First-principles data

According to DFT-r2SCAN, an O vacancy with added 2 H near the interface of amorphous Al2O3 on amorphous SiO2 (5.2 Å into the amorphous Al2O3 from interface 1) (remark: one site in one model; includes a wider rearrangement of the stack; the same calculation in HSE06 missed its lab check) has an ε(+2/0) − E_VBM, a-Al2O3 of 3.34 eV.